DFT results

- C in Fd-3m, Cl on C's site, in its lowest form at each charge: DD-r²SCAN (remark: the spin is unsure) lowest principal value of the elastic dipole tensor for q = +1, EF = E_VBM (positive = expansive) 22.5 eV, intermediate principal value of the force dipole tensor (elastic dipole, positive for dilation of the crystal) in the +1 charge state, EF at the valence band top 37.8 eV, largest principal value of the elastic dipole tensor in charge state +1 with the Fermi level at the VBM (positive for lattice expansion) 38.5 eV
- wz-AlN:Sr,Zr with 12.5% Sr and 12.5% Zr as percentages of all cation sites, 0 GPa, Al₃₆Sr₆Zr₆N₄₈ quasirandom supercell, single configuration: r2SCAN (remark: the same calculation in r2SCAN+rVV10 missed its lab check) optical dielectric constant normal to the c-axis 5.03, ε∞,∥ 5.17
- amorphous phase of InGaZnO₄ (3 K/ps quench), Ga atom (bonded to 4 O; 3.52 Å from the defect) at interstitial H (charge -1; as H on metal; nearest metals Zn at 1.7 Å, In at 2.0 Å, Ga at 2.4 Å, Zn at 3.0 Å and Ga at 3.1 Å): r2SCAN (remark: not checked against measurements; a learned potential made the glass; usually not the lowest form at this charge; without the cell's charged background, about 0.2 eV higher per unit of positive charge; with the core hole its sign may differ) initial-state ΔBE(Ga 1s) vs. the Ga mean in the defect-free film -0.15 eV, Ga 1s binding energy shift in the initial-state approximation, relative to the same atom without the defect -0.19 eV
- amorphous SiO2 with 4.1 OH per nm², reaction W(CO)6 → W(CO)5* + CO, 1.45 nm² cell: optB88-vdW//r²SCAN+rVV10 (remark: r2SCAN+rVV10 missed its lab check on barriers; one patch of a glass that a learned potential made; the slab has a lower form) activation barrier from the adsorbed state 1.29 eV, energy of the transition state with respect to the separated reactants 0.33 eV